DFT results

monoclinic In₃GaSc₂N₆ (space group Cm) by AM05 => electron band mass 0.19 m₀
monoclinic In₃Al₂AsSb₄ (space group Cm) by DFT-LDA (remark: doubtful: the gap is so narrow that the bands may be inverted) => electron band mass 0.03 m₀
monoclinic In₂AlGaO₆ (space group Cm) by GGA-PBEsol => electron band mass 0.24 m₀
trigonal SrBiSbO₆ (space group P312) by r2SCAN meta-GGA => electron band mass 0.47 m₀
orthorhombic BiSbS₂I₂ (space group Pmc2₁) by DFT-LDA => electron band mass 0.30 m₀
monoclinic HfZrSn₄S₈Se₄ (space group Cm) by r2SCAN+rVV10 (remark: doubtful) => electron band mass 0.54 m₀
tetragonal ordered Mg₀.₅Zn₀.₅F₂ (space group I4₁md) by GGA-PBEsol => electron band mass 0.49 m₀
monoclinic CdHgZn₆Se₈ (space group Cm) by GGA-PBE => electron band mass 0.06 m₀
rhombohedral Li₃SbSe₃ (space group R3̄) by GGA-PBE => electron band mass 0.69 m₀
monoclinic Y₄HfTi₂SnO₁₄ (space group C2/m) by GGA-PBEsol => electron band mass 1.46 m₀
rhombohedral BiSbSTe₂ (space group R3m) by r2SCAN+D3(BJ) => electron band mass 0.38 m₀
monoclinic ordered Cd₀.₅Zn₀.₅Cl₂ (space group C2/m) by PBEsol+D3(BJ) => electron band mass 0.34 m₀
monoclinic ScAl₂InO₆ (space group Cm) by r2SCAN meta-GGA => electron band mass 0.48 m₀
orthorhombic Cs₂Pb₂Cl₃I₂Br (space group Pmmm) by DFT-LDA => electron band mass 0.14 m₀
rhombohedral InGaSeTe (space group R3m) by r2SCAN meta-GGA => electron band mass 0.12 m₀
beta-GaSe (space group P63/mmc), sheet, 2 layers by r2SCAN+D3(BJ) (remark: doubtful) => electron band mass 0.16 m₀